Q: What does HSE06+D3 give for Hf1 Mo1 O8 W1 [No. 156] (remark: doubtful: the cell and its end members may not have kept one structure)?
A: The mixing energy relative to HfW2O8 and HfMo2O8 in the P-3m1 structure is -1.463 meV atom⁻¹.